First-principles data

Crystal  Symmetry  Method  net magnetic moment μ [μ_B/atom]
TiWAl2Co2  C222_1, no. 20  AM05  0.00
FeCo2Ni  P-6m2  PBE  1.62